Q: What does PBE give for CaBe2CS (space group P3m1, #156) (+3.6% isotropic strain within the (0001) plane)?
A: The strain energy is 20.92 meV atom⁻¹ and the mean in-plane normal stress in the tension-positive convention is 6.773 GPa.